First-principles data

Calculations on tetragonal Al<sub>2</sub>In<sub>3</sub>LiAs<sub>4</sub>Te<sub>2</sub> in P-4m2 with r2SCAN+rVV10 yield an E<sub>f</sub> of -0.54 eV per atom.
Calculations on orthorhombic AgRb<sub>2</sub>SbTe<sub>4</sub> in Fddd with r2SCAN+rVV10 yield a modulus of rigidity of 7 GPa and a Young's modulus of 18 GPa.
With HSE06 hybrid DFT, we obtain for orthorhombic B<sub>2</sub>O<sub>3</sub> in Cmcm a theoretical band gap E<sub>g</sub> of 7.33 eV. Experimentally, B2O3 (amorphous) has an optical gap of 7.2 eV (UV absorption edge).
Calculations on a tetragonal WTi<sub>3</sub>Ge<sub>4</sub>Sb<sub>4</sub>(001) slab in P4/nmm with r2SCAN meta-GGA yield a workfunction of 4.85 eV.
With HSEsol, we obtain for Mg8Hg23BeS32 in P-42m a theoretical band gap E<sub>g</sub> of 1.38 eV.
With r2SCAN meta-GGA, we obtain for WCo6Ga in Fm-3m a modulus of rigidity of 83 GPa and a Young's modulus of 219 GPa.
With r2SCAN meta-GGA, we obtain for monoclinic Al<sub>2</sub>AgO<sub>4</sub> in P2<sub>1</sub>/m a cell volume per atom of 10.8 Å³/atom.
With r2SCAN meta-GGA, we obtain for orthorhombic Ta<sub>4</sub>Cu<sub>2</sub>NaO<sub>12</sub> in Immm a bulk modulus K of 190 GPa.
Calculations on the (123) surface of Co8Al7 in P4/m with PET-MAD yield a MLIP molecular adsorption energy of N<sub>2</sub> (MLIP-relaxed structures) of -0.56 eV.
Calculations on a triclinic V<sub>2</sub>O<sub>5</sub>·3H<sub>2</sub>O(001) slab in P1 with HSE06, as a correction to r2SCAN+rVV10 yield a HSE06 ionization potential of 9.66 eV.
Calculations on trigonal Cd<sub>5</sub>Se<sub>4</sub>S in P3m1 with HSE06+D3 yield a cell volume per atom of 27.1 Å³/atom.
With r2SCAN+rVV10, we obtain for monoclinic SnGe<sub>2</sub>Si<sub>2</sub> in C2 an E<sub>f</sub> of 0.05 eV per atom.
Calculations on monoclinic ScCu<sub>2</sub>YS<sub>4</sub> in P2/m with r2SCAN meta-GGA yield a calculated density of 4.15 g cm⁻³ and a crystal binding energy relative to isolated atoms of 5.02 eV per atom.
Calculations on monoclinic VSnO<sub>4</sub> in C2/c with HSE06 hybrid DFT yield a theoretical direct gap E<sub>g</sub>^dir of 3.82 eV and a theoretical E<sub>gap</sub> with SO coupling of 3.62 eV.
With r2SCAN meta-GGA, we obtain for CuGaHfS4 in P4122 a calculated density of 5.44 g cm⁻³, an E<sub>hull</sub> (compound itself excluded from the hull) of 98 meV per atom and a crystal binding energy relative to isolated atoms of 4.64 eV per atom.
Calculations on monoclinic MoSiO<sub>6</sub>P in C2/c with r2SCAN+U+rVV10 yield a modulus of rigidity of 45 GPa and a Young's modulus of 114 GPa.
Calculations on tetragonal Ag<sub>4</sub>Ti<sub>5</sub> in I4/mmm with r2SCAN meta-GGA yield a net magnetic moment μ of 0.00 μB per atom.
With GGA-PBEsol, we obtain for TaPt5Zn in P4/mmm a net magnetic moment μ of 0.00 μB per atom.
With r2SCAN meta-GGA, we obtain for rhombohedral Al<sub>2</sub>GdLaO<sub>6</sub> in R32 (remark: the magnetic order is undecided) a highest magnetic moment on any atom of 6.88 Bohr magnetons, a spontaneous magnetization of 0.77 T and a magnetic energy difference ΔE = E<sub>other</sub> − E<sub>FM</sub> (lowest-energy other order) of 0.0 meV per magnetic atom.
Calculations on triclinic Sn<sub>5</sub>CdHg<sub>6</sub>Cu<sub>11</sub>BTe<sub>24</sub> in P1 with HSEsol yield a theoretical band gap E<sub>g</sub> of 0.49 eV.
Calculations on hexagonal InS in P-6m2 with rev-vdW-DF2 yield a calculated density of 4.58 g cm⁻³ and an E<sub>hull</sub> (compound itself excluded from the hull) of 15 meV per atom. In experiments on InS (Pnnm), the density is 5.18 g/cm³.
Calculations on HgZnGa3As3Se2 in R3m with r2SCAN+rVV10 yield a calculated density of 6.04 g cm⁻³, an E<sub>hull</sub> (compound itself excluded from the hull) of 30 meV per atom and a crystal binding energy relative to isolated atoms of 3.07 eV per atom.
With r2SCAN meta-GGA, we obtain for a cubic PdMgTe(100) slab in F-43m a r2SCAN E<sub>ads</sub>(H<sub>2</sub>, molecular) of -0.14 eV.
Calculations on rhombohedral Zr<sub>3</sub>MgCeN<sub>6</sub> in R3m with r2SCAN meta-GGA yield a bulk modulus K of 173 GPa.